* orthorhombic Ca2TaNbO4F2 (Pbcm, #57): r2SCAN magnetic moment 0.00 μB/atom
* orthorhombic Li2PtO3 (Fddd, #70): r2SCAN magnetic moment 0.00 μB/atom